First-principles data

sodium iron oxide (Na7Fe3O10) in C2/m / r2SCAN+U / density 3.75 g/cm³
orthorhombic CuFe2S3 / r²SCAN / density 4.09 g/cm³ / energy above competing phases -17 meV/atom / cohesive energy 4.24 eV/atom; vs observed: density 4.11 g/cm³ (cubanite)
CaMnInO4 in C2 / r²SCAN / density 5.51 g/cm³ / energy above competing phases 30 meV/atom / cohesive energy 5.07 eV/atom
PrBS3 in Pna21 / GGA-PBE / density 3.92 g/cm³ / energy above competing phases -12 meV/atom
francium lithium sulfide (FrLiS) in P2_13 / r²SCAN / density 5.15 g/cm³ / energy above competing phases 40 meV/atom
rubidium tin oxide (Rb2Sn2O3) in R-3m / r²SCAN / density 4.65 g/cm³ / energy above competing phases -65 meV/atom / cohesive energy 3.93 eV/atom
rubidium iron fluoride (RbFe2F7) in P4/mbm / r2SCAN+U / density 3.71 g/cm³ / energy above competing phases 3 meV/atom
radium barium iodide (RaBaI3) in Cmc2_1 / r2SCAN+rVV10 / density 5.32 g/cm³ / cohesive energy 3.50 eV/atom
thallium mercury tin selenide (Tl2HgSnSe4) in I-42m / r2SCAN+rVV10 / density 7.76 g/cm³ / energy above competing phases -14 meV/atom / cohesive energy 2.90 eV/atom; vs observed: density 7.7871 g/cm³ (tetragonal, X-ray density)
α-TeI in P-1 / r2SCAN+rVV10 / density 5.42 g/cm³ / energy above competing phases 8 meV/atom / cohesive energy 2.06 eV/atom; vs observed: density 5.49 g/cm³ (α, single crystal)
Y2Co9Ni6Cu2 intermetallic in C2/m / r²SCAN / density 8.26 g/cm³ / energy above competing phases 55 meV/atom / cohesive energy 4.65 eV/atom / states at Fermi level 0.71 per eV per atom
Th(SO4)(TeO3) in P2_1/c / r²SCAN / density 5.76 g/cm³ / energy above competing phases 33 meV/atom / cohesive energy 5.30 eV/atom
Na4HgP2 in R-3m / r2SCAN+rVV10 / density 3.27 g/cm³ / energy above competing phases -9 meV/atom / cohesive energy 2.22 eV/atom
Mn2TiGa intermetallic in Fm-3m / r²SCAN / density 6.63 g/cm³ / cohesive energy 3.77 eV/atom / states at Fermi level 0.691 per eV per atom
LiBC in P-6m2 / GGA-PBE / density 2.14 g/cm³ / energy above competing phases 6 meV/atom / cohesive energy 5.62 eV/atom / states at Fermi level 0.00 per eV per atom
Fe2CoIr intermetallic in P4/mmm / r2SCAN+rVV10 / density 11.99 g/cm³ / energy above competing phases 29 meV/atom / cohesive energy 5.78 eV/atom / states at Fermi level 0.72 per eV per atom
Pr2Si in R-3m / r²SCAN / density 5.09 g/cm³ / states at Fermi level 0.482 per eV per atom
Sb in Cccm / r2SCAN+rVV10 / density 6.37 g/cm³ / cohesive energy 2.75 eV/atom / states at Fermi level 0.111 per eV per atom; vs observed: Sb (R-3m): density 6.7 g/cm³ (cast), cohesive energy 262.3 kJ/mol (sublimation enthalpy at 298 K)
LiVSiO4 in Cmcm / r2SCAN+U / density 3.66 g/cm³ / energy above competing phases 7 meV/atom
La2MgAg2 intermetallic in Immm / r²SCAN / density 6.35 g/cm³ / energy above competing phases 22 meV/atom / cohesive energy 3.31 eV/atom / states at Fermi level 0.78 per eV per atom
silver iron bromide (Ag2FeBr4) in Pmn2_1 / r2SCAN+U+rVV10 / density 4.88 g/cm³ / energy above competing phases 72 meV/atom
LaB3O6 in R3 / GGA-PBE / density 4.97 g/cm³ / energy above competing phases 45 meV/atom / cohesive energy 6.89 eV/atom; vs observed: LaB3O6 (C2/c): density 4.2 g/cm³ (single crystal, X-ray density, X-ray diffraction)
Th2SbN2 in I4/mmm / r²SCAN / density 8.94 g/cm³ / cohesive energy 6.55 eV/atom / states at Fermi level 0.18 per eV per atom; vs observed: density 9.17 g/cm³ (U2N2Sb type, X-ray density)
GaOCl in Pca2_1 / r2SCAN+D4 / density 3.40 g/cm³ / energy above competing phases 1 meV/atom